Calculated properties

solute W at a Σ = 3 (110) twist boundary in BCC Mo, solute at the Mo site with the most free volume, 1 atom per 0.84 nm² / r²SCAN (remark: this method missed its lab check) / segregation energy relative to a substitutional site in bulk Mo (negative = favorable segregation) 0.02 eV
In segregated to the coincidence interface between Mo(001) and TiN(001), substitutional solute on the Mo sublattice at 1.8 Å from the interfacial plane, 0.79 nm² per solute, 8:9 supercell matching, rotation 45°, in-plane strain in TiN of -0.7% and -0.7% / r²SCAN (remark: not checked against measurements; an idealized interface, with no sites tried inside the TiN) / segregation energy relative to a substitutional site in bulk Mo (negative = favorable segregation) -1.37 eV